HSE06 predicts that In3Al3P2Sb4 (P3m1) has a formation energy per atom of -0.27 eV atom⁻¹.
LDA gives BaPdAlGa (R3m) (remark: doubtful: it includes the strain energy of another functional's geometry) a formation energy per atom of -0.54 eV atom⁻¹.
r2SCAN+D3(BJ) predicts that MgAu2O4 (I41/a) has a formation energy per atom of -0.99 eV atom⁻¹.
HSE06 gives Sc2AuAg3 (P4mm) (remark: doubtful: it includes the strain energy of another functional's geometry) a formation energy per atom of -0.47 eV atom⁻¹.
LDA gives Hg3Zn4Te7 (I-4m2) a formation energy per atom of -0.27 eV atom⁻¹.
LAK predicts that Ca4As2BrI (R-3m) (remark: doubtful: it includes the strain energy of another functional's geometry) has a formation energy per atom of -1.68 eV atom⁻¹.
WC predicts that Sc2BN3 (C2/m) (remark: doubtful: it includes the strain energy of another functional's geometry) has a formation energy per atom of -1.39 eV atom⁻¹.
r2SCAN+D3(BJ)-ATM gives BaPBiO6 (P312) a formation energy per atom of -1.95 eV atom⁻¹.